Simulation summary

Ag2Te2Se (P-1, #2); r2SCAN+rVV10; bulk modulus 34 GPa
Cs2Ag2ZrTe4 (C222); r2SCAN+rVV10; bulk modulus 23 GPa
HgCdTeSe (R3m, #160); r2SCAN+rVV10; bulk modulus 48 GPa
Ba3SrSi2O8 (P-3m1); r²SCAN; bulk modulus 82 GPa
strontium magnesium silicide SrMg2Si2 (I4/mmm, #139); r²SCAN; bulk modulus 56 GPa
LaAlTe3 (C2/m); r2SCAN+rVV10; bulk modulus 43 GPa
intermetallic SrIrZn3 (P4/nmm, #129); r²SCAN; bulk modulus 68 GPa
magnesium hafnium platinum antimonide MgHfPt2Sb2 (I-42d, #122); r²SCAN; bulk modulus 123 GPa